According to DD-r²SCAN, a F substitutional on O adjacent to a Ga vacancy (F$_{O}$–V$_{Ga}$) in beta-Ga$_2$O$_3$ (C2/m, #12) (global-minimum configuration found for each charge state) (remark: the supercell may bias an open shell's anisotropy; not checked against measurements) has a ∂E^f/∂ε$_{biax}$, (001) plane, tensile ε > 0, q = -1, E$_F$ = VBM of 157 meV/% and a first derivative of the defect formation energy with respect to tensile strain, [100] uniaxial stress, q = -1, Fermi level pinned at the top of the valence band of -3 meV/%.